Simulation summary

| Formula | Space group | System | Method | Density of electronic states g(E) within roughly 0.4 eV on either side of the Fermi level [states/eV per atom] |
|---|---|---|---|---|
| cubic MgNaRb$_{2}$F$_{6}$ | Fm-3m, #225 | - | SCAN | 1.425 |
| (11-20) hexagonal TiPo surface | P6$_{3}$/mmc, #194 | film 9.3 angstroms in thickness | PBEsol | 1.189 |
| tetragonal Co$_{3}$Rh$_{3}$WTi | P-4m2, #115 | V$_{Co}^{0}$ (next to 4 Co, 4 Rh and 4 W), 32-atom supercell | r²SCAN | 0.800 |
| hexagonal NbHf$_{5}$N$_{6}$ | P-6m2, #187 | - | r²SCAN | 0.252 |